{"compound": "interstitially incorporated Na in amorphous Ga2O3", "system": "Fermi level at the middle of the band gap", "method": "r2SCAN", "remark": "not checked against measurements; a learned potential made the glass", "most stable charge state [e]": 1}
{"compound": "amorphous MoO3, OH coverage 4.1 nm⁻² (native MoOx model)", "system": "reaction OH* + Hacac → acac* + H2O (Hacac = acetylacetone (enol)), lateral cell area: 1.46 nm²", "method": "r2SCAN+rVV10", "remark": "this method missed its lab check on barriers; a structure isn't fully relaxed; one patch of a glass that a learned potential made", "activation barrier (from the adsorbed state) [eV]": 0.58}
{"compound": "an extra Al atom in amorphous SiO2", "system": "charge 0, mean over cells", "method": "r2SCAN", "remark": "not checked against measurements; a learned potential made the glass; a lower path may be missing; charge or spin leaves the guest in some cells", "barrier to migrate 10 Å from its lowest site [eV]": 2.65}
{"compound": "gaseous OsCl4", "system": "name: osmium tetrachloride", "method": "r2SCAN-D4//ωB97X-D3(BJ)", "remark": "a ground state's spin is unsure", "electronic energy of the singlet relative to the quintet [eV]": 0.13, "electronic energy of the triplet relative to the quintet [eV]": 0.27}
{"compound": "the gas-phase reaction Hf(NMe2)3(OEt) → HfH(NMe2)3 + MeCHO", "method": "r2SCAN-D4//PBE0-D3(BJ)", "remark": "not checked against measurements", "reaction enthalpy at 298 K [kJ/mol]": 231.1}
{"compound": "MgO(100) (clean surface)", "system": "etch step *Mg + *OH + HCl(g) → *Mg-Cl + H2O(g) (HCl turning OH into H2O; once the site has reacted with 1 HCl), periodic slab with a lateral area of 1.41 nm²", "method": "r2SCAN+rVV10", "highest occupied level of the slab (after the step, with any gaseous product gone, relative to vacuum) [eV]": -5.97, "lowest unoccupied level of the slab (after the step, with any gaseous product gone, relative to vacuum) [eV]": -2.60, "change in the cell's outward dipole (after the step, with any gaseous product gone, from the surface before the step) [e Å]": -0.33}
{"compound": "reaction Si(CH3)2(OCH(CH2N(CH3)2)(CH3))* → dmap* + Si(CH3)2* on Cu(111)", "system": "dmap: 1-dimethylamino-2-propoxide", "method": "optB88-vdW//rev-vdW-DF2", "remark": "the same calculation in rev-vdW-DF2 missed its lab check", "activation barrier from the adsorbed reactant [eV]": 1.18}
{"compound": "SiO on the Al/Rh-terminated (110) surface of RhAl", "method": "detailed balance with unit sticking on optB88-vdW//rev-vdW-DF2", "remark": "the same calculation in rev-vdW-DF2 missed its lab check on binding energies", "log10 of the desorption rate constant in s⁻¹ (200 °C)": -11.7, "log10 of the desorption rate constant in s⁻¹ (300 °C)": -6.8, "log10 of the desorption rate constant in s⁻¹ (400 °C)": -3.3}
{"compound": "BHI2 adsorbate on Mo(110)", "method": "optB88-vdW//rev-vdW-DF2", "remark": "the same calculation in rev-vdW-DF2 missed its lab check; some starts fell apart, so it may be short-lived", "adsorption energy (negative if bound) [eV]": -1.37, "formation energy (against HI(g), BH3(g) and H2(g)) [eV]": -2.63}
{"compound": "gaseous [V(NCO)4]2", "method": "PBE0-D3(BJ)", "remark": "a ground state's spin is unsure", "energy of the broken-symmetry singlet relative to the triplet [kJ/mol]": 0.5}
{"compound": "gas-phase reaction ReCp(CO)2(thf) → ReCp(CO)(thf) + CO", "system": "thf: tetrahydrofuran", "method": "a collision-limit estimate on r2SCAN-D4//PBE0-D3(BJ)", "remark": "not checked against measurements", "log10 of an upper bound on the high-pressure rate constant in s⁻¹ (200 °C)": -12.9, "log10 of an upper bound on the high-pressure rate constant in s⁻¹ (300 °C)": -7.5, "log10 of an upper bound on the high-pressure rate constant in s⁻¹ (400 °C)": -3.7}
{"compound": "β-silicon nitride", "space_group": "P6_3/m", "system": "interstitial Pt atom, N↑ − N↓ equivalent to 1 μB at q = -1 and 0 μB at q = -2", "method": "r2SCAN", "remark": "one charge is never the lowest (negative U); such values missed their lab check", "relaxation energy (charge -1, from the geometry of charge -2) [eV]": 0.82, "Huang Rhys factor (charge -1, from the geometry of charge -2)": 14, "effective phonon energy (charge -1, along the -1/-2 configuration coordinate) [meV]": 51, "relaxation energy (charge -2, from the geometry of charge -1) [eV]": 0.88, "Huang Rhys factor (charge -2, from the geometry of charge -1)": 14, "effective phonon energy (charge -2, along the -1/-2 configuration coordinate) [meV]": 55}